{"compound": "CeAm2O4", "space_group": "No. 55", "method": "r2SCAN+U", "mean Bader basin volume (Ce) [Å³]": 17.5, "mean Bader basin volume (Am) [Å³]": 19.6, "mean Bader basin volume (O) [Å³]": 13.9}
{"compound": "Tl3CdPu2S6", "space_group": "No. 12", "method": "r2SCAN+rVV10", "mean Bader basin volume (Tl) [Å³]": 29.3, "mean Bader basin volume (Cd) [Å³]": 17.4, "mean Bader basin volume (Pu) [Å³]": 19.4, "mean Bader basin volume (S) [Å³]": 27.4}
{"compound": "Zr2TiTe6", "space_group": "No. 12", "method": "r2SCAN+rVV10", "mean Bader basin volume (Zr) [Å³]": 14.9, "mean Bader basin volume (Ti) [Å³]": 11.2, "mean Bader basin volume (Te) [Å³]": 37.8}
{"compound": "C3H5KN2O5", "space_group": "Pnnm", "method": "r2SCAN+rVV10", "mean Bader basin volume (K) [Å³]": 17.8, "mean Bader basin volume (C) [Å³]": 4.8, "mean Bader basin volume (O) [Å³]": 17.1, "mean Bader basin volume (N) [Å³]": 15.2, "mean Bader basin volume (H) [Å³]": 2.1}